Computed values

Q: What does DFT (PBE) give for a neutral Mo-on-S antisite in a sheet of MoS2 (36-atom cell)?
A: The total magnetization of the cell is 2 μ_B and the maximum spin magnetic moment on a single atom is 1.736 μ_B.

Q: What does r2SCAN meta-GGA give for substitutional Bi on the Se site (site 1 of 2) in Zn₃S₂Se (P3m1, No. 156) (1 out of 8) (remark: doubtful: the moment doesn't fit the electron count, so bands are partly filled on this k-mesh)?
A: The total magnetization of the cell is 0.556 μ_B and the maximum spin magnetic moment on a single atom is 0.098 μ_B.

Task: estimate the r2SCAN meta-GGA result for Ga substituting for Be in BeO (P42/mnm) (1 in 16).
Answer: total magnetization of the cell 1 μ_B and maximum spin magnetic moment on a single atom 0.334 μ_B

Task: estimate the DFT (PBE) result for a neutral N vacancy (site 2 of 6) in Ga₅InN₆ (P3m1, No. 156) (48 atoms/cell) (remark: doubtful).
Answer: total magnetization of the cell 0.375 μ_B and maximum spin magnetic moment on a single atom 0.020 μ_B

Q: What does DFT (PBEsol) give for substitutional C on the N site (next to 1 Nb and 1 Ta) in Ta₃NbN₄O₄ (Cm, No. 8) (25% C substitution)?
A: The total magnetization of the cell is 1 μ_B and the maximum spin magnetic moment on a single atom is 0.322 μ_B.

Task: estimate the PW91 result for a neutral F vacancy (site 2 of 3) in Mg3FeF8 (Cmmm) (24-atom cell).
Answer: total magnetization of the cell 7.074 μ_B and maximum spin magnetic moment on a single atom 3.183 μ_B

Task: estimate the B3LYP result for substitutional Mg on the In site (site 3 of 3) in In₅P₄Sb (I-4m2, No. 119) (10% Mg substitution) (remark: doubtful).
Answer: total magnetization of the cell 0.009 μ_B and maximum spin magnetic moment on a single atom 0.001 μ_B

Q: What does AM05 give for substitutional Ta on the Ti site in ilmenite nickel titanate (R-3, No. 148) (1 out of 8)?
A: The total magnetization of the cell is 15 μ_B and the maximum spin magnetic moment on a single atom is 1.443 μ_B.

Q: What does DFT-LDA give for substitutional Fe on the Mo site in WMoS₃Se (P3m1, No. 156) (1 out of 4)?
A: The total magnetization of the cell is 2 μ_B and the maximum spin magnetic moment on a single atom is 1.687 μ_B.

Q: What does r2SCAN meta-GGA give for substitutional Sn on the P site in cesium dihydrogen phosphate (CsH₂PO₄) (P2₁, No. 4) (25% Sn substitution)?
A: The total magnetization of the cell is 1 μ_B and the maximum spin magnetic moment on a single atom is 0.160 μ_B.

Task: estimate the r2SCAN+rVV10 result for F substituting for O in thenardite (Na2SO4) (Fddd) (1 in 16).
Answer: total magnetization of the cell 1 μ_B and maximum spin magnetic moment on a single atom 0.137 μ_B

Task: estimate the r2SCAN meta-GGA result for substitutional Ca on the Y site in a sheet of YInSSe₂ (25% Ca substitution) (remark: doubtful).
Answer: total magnetization of the cell 1 μ_B

Task: estimate the DFT (PBE) result for the neutral F interstitial in zinc-blende SiGe (32 atoms/cell) (remark: doubtful).
Answer: total magnetization of the cell 0.001 μ_B and maximum spin magnetic moment on a single atom 0.000 μ_B

Task: estimate the SCC-DFTB+LJ (tight binding) result for the neutral O interstitial in 2H graphite (carbon) (36 atoms/cell).
Answer: total magnetization of the cell 0.000 μ_B and maximum spin magnetic moment on a single atom 0.000 μ_B

Task: estimate the vdW-DF result for the neutral Li interstitial in rhombohedral perovskite lanthanum chromite (30 atoms/cell) (remark: doubtful).
Answer: total magnetization of the cell 0.149 μ_B and maximum spin magnetic moment on a single atom 2.746 μ_B

Q: What does DFT (PBEsol) give for substitutional Ge on the Al site in wurtzite aluminum nitride (doped at 1 in 18, biaxially strained by -0.5% in the (0001) plane) (remark: doubtful)?
A: The total magnetization of the cell is 0.926 μ_B.

Task: estimate the DFT (PBEsol) result for a neutral F vacancy in KBe₂BO₃F₂ (R32, No. 155) (36 atoms/cell).
Answer: total magnetization of the cell 1 μ_B and maximum spin magnetic moment on a single atom 0.153 μ_B

Task: estimate the DFT (PBE) result for a neutral S vacancy (next to 3 Al and 1 Cd) in Cd2Al3CrS8 (R-3m) (28-atom cell).
Answer: total magnetization of the cell 6 μ_B and maximum spin magnetic moment on a single atom 2.689 μ_B

Task: estimate the r2SCAN meta-GGA result for a neutral Te vacancy (6-fold site) in a sheet of antimony telluride (Sb₂Te₃) (biaxial strain ε_∥ = -2%, cell size 45 atoms) (remark: doubtful: the moment doesn't fit the electron count, so bands are partly filled on this k-mesh).
Answer: total magnetization of the cell 0.500 μ_B and maximum spin magnetic moment on a single atom 0.036 μ_B

Q: What does DFT-LDA give for a neutral Zn vacancy in zinc thioaluminate (ZnAl₂S₄) (Fd-3m, No. 227) (28 atoms/cell) (remark: doubtful)?
A: The total magnetization of the cell is 0.405 μ_B and the maximum spin magnetic moment on a single atom is 0.046 μ_B.

Q: What does DFT-LDA give for a neutral Sb vacancy in Ga₃SbAs₂ (P3m1, No. 156) (24 atoms/cell) (remark: doubtful)?
A: The total magnetization of the cell is 0.283 μ_B and the maximum spin magnetic moment on a single atom is 0.063 μ_B.

Task: estimate the DFT (PBEsol) result for substitutional Ga on the Si site in zirconium silicate (ZrSiO₄) (F-43m, No. 216) (1 out of 4).
Answer: total magnetization of the cell 1 μ_B and maximum spin magnetic moment on a single atom 0.090 μ_B

Q: What does DFT-LDA give for substitutional N on the O site (4-fold site) in MgCdSn₂O₆ (R3, No. 146) (8.33% N substitution)?
A: The total magnetization of the cell is 1 μ_B and the maximum spin magnetic moment on a single atom is 0.639 μ_B.

Q: What does DFT (PBEsol) give for a neutral Si vacancy in ZrSiC₂ (R3m, No. 160) (28 atoms/cell) (remark: doubtful: the moment doesn't fit the electron count, so bands are partly filled on this k-mesh)?
A: The total magnetization of the cell is 2.183 μ_B and the maximum spin magnetic moment on a single atom is 0.195 μ_B.